Computed values

At the PBE0 level, Bi₆MgZr₆F₄₄ (No. 216) shows an energy of formation of -3.3 eV/atom.

According to PBE, BaH2B2O3 (P31m) has an energy of formation of -1.9 eV/atom.

At the r2SCAN+D4 level, IrTeI (No. 147) shows an energy of formation of -0.2 eV/atom.

At the r2SCANh level, Lu₃TaO₇ (No. 14) shows an energy of formation of -3.7 eV/atom.

According to PBE, cryolite-type potassium hexafluoroyttrate (No. 14) has an energy of formation of -3.3 eV/atom.

At the r2SCAN+rVV10 level, BaCa2Br6 (P21/c) shows an energy of formation of -2.3 eV/atom.

At the HSE06 level, Pb2ZnF6 (Aea2) shows an energy of formation of -2.4 eV/atom.

At the r2SCAN level, Tl4GeS4 (Cc) shows an energy of formation of -0.5 eV/atom.

At the r2SCAN level, NaBC₅ (No. 44) shows an energy of formation of -0.1 eV/atom.

At the r2SCAN level, MgP₂ (No. 33) shows an energy of formation of -0.5 eV/atom.

According to PBE, Ti₂OsPd (No. 221) has an energy of formation of -0.6 eV/atom.

At the r2SCAN level, Ti2Mo2AlC3 (P63/mmc) shows an energy of formation of -0.7 eV/atom.